1. Sc2Co4GaGe3 (P-4m2): r²SCAN principal EFG component Vzz at the Sc site 1.82 ×10²¹ V/m², electric field gradient asymmetry η at the scandium nucleus 0.34, unsigned quadrupole coupling constant (QCC) of Sc 9.71 MHz, max. NQR freq. (Sc) 2.06 MHz, principal EFG component Vzz at the Ga site -5.64 ×10²¹ V/m², electric field gradient asymmetry η at the gallium nucleus 0.04
2. HgFe₂Br₈ (C2/m, no. 12): r2SCAN+U+rVV10 mean Bader charge on mercury atoms 0.78 e, mean Bader charge on iron atoms 1.41 e, mean Bader charge on bromine atoms -0.45 e